r2SCAN run on CsHgNO3Cl2 in P63/mmc, +0.5% biaxial strain in the (10-10) plane finished: mean electron effective mass = 1.08 m_e
HSE06 run on C5FeSe5 in C2/c, #15, biaxial ε∥ = +2%, (100) plane finished: mean electron effective mass = 2.46 m_e
LDA run on C12H14N4O6Zn in P-1, #2, at 1 gigapascals finished: mean electron effective mass = 1.67 m_e
PBEsol run on YLuAl2O6 in P-3m1, #164, uniaxial strain ε = +1% along [1-100] finished: mean electron effective mass = 0.38 m_e
HSE06+D3(BJ) run on C4H4GaI3N2 in P-1, #2, biaxial ε∥ = -1.2%, (010) plane (remark: doubtful) finished: mean electron effective mass = 4.84 m_e
r2SCAN+D3(BJ) run on AgCN in P6mm (remark: doubtful: it relaxed to a cell whose proportions differ from the given one's by over 8%) finished: mean electron effective mass = 0.35 m_e
PBEsol run on NaMg2AlSe4 in I-42m, #121 finished: mean electron effective mass = 0.20 m_e
rev-vdW-DF2 run on MoSeTe in Cm, #8, (100) in-plane biaxial strain of -1.5%, no out-of-plane cell relaxation (remark: doubtful) finished: mean electron effective mass = 0.50 m_e
PBEsol run on AuInGeSe4 in I-4, #82 finished: mean electron effective mass = 0.05 m_e
PBEsol run on CaAsP2 in P-1, #2 (remark: doubtful: it relaxed to a cell whose proportions differ from the given one's by over 8%) finished: mean electron effective mass = 0.31 m_e
rVV10 run on carbon dioxide in P42/mnm, #136, at 0.5 gigapascals finished: mean electron effective mass = 0.72 m_e
PBEsol+D3(BJ) run on La2STeH2 in P-3m1, #164, uniaxial strain ε = +2% along [1-100] finished: mean electron effective mass = 0.36 m_e